First-principles data

We ran r²SCAN+rVV10 on the band of the symmetric Hf-O stretch of O bonded to two Hf (mixed with the symmetric Hf-O stretch of OH bonded to two Hf; one mode per cell) at the reacting site after the step Hf-O-H* + HfCl4 → Hf-O-HfCl3* + HCl (earlier: HfCl4 binds at O-H and loses Cl as HCl, then H2O replaces the grafted group's Cl with OH, releasing HCl (three times)) on hydroxylated α-cristobalite SiO2(101) (single silanols, 4.9 OH/nm²) (1.6 nm² supercell) (remark: not checked against measurements; the product may have lower forms; less sure, as it couples to atoms that were held) and found that its integrated IR absorption intensity per cell, polarised along the surface normal is 13 km/mol.